DFT results

[optB86b-vdW] antiparallel bilayer of Bi2SeTe2 midway between AbCaB CbAcB and AbCaB AcBaC stacking, sites lettered from the bottom, anions in capitals (remark: not checked against measurements; sensitive to the choice of valence shells): energy relative to AbCaB CbAcB stacking = 30.94 meV per unit cell, d_int (distance between the layers' facing atomic planes) = 3.159 Å